{"compound": "MnSiO₃ clinopyroxene", "method": "r2SCAN+U", "theoretical band gap [eV]": 3.3}
{"compound": "Na₃Li₂SrNbNiAs₄", "space_group": "P1", "method": "DFT (r2SCAN)", "formation energy [eV/atom]": -0.8}